First-principles data

Se4 Ta3 Te2 (Cm); DFT (LDA) (remark: doubtful: it includes the strain energy of another functional's geometry); formation energy referenced to the C2/m phases of TaTe2 and TaSe2: 2.753 meV per atom